{"compound": "non-crystalline In–Ga–Zn oxide with [In]:[Ga]:[Zn] = 1:1:2", "system": "Zn atom (bonded to 4 O; 3.02 Å from the defect) at an O vacancy holding two H (charge 0; as two H on metals; the missing O was bonded to 1 In and 3 Zn; nearest metals Zn at 1.8 Å, In at 2.1 Å, Zn at 2.1 Å, Zn at 2.6 Å and Zn at 3.5 Å)", "method": "HSE06 on r²SCAN geometries", "remark": "such values missed their lab check; a learned potential made the glass", "⁶⁷Zn quadrupolar coupling constant C_Q [MHz]": -23.8}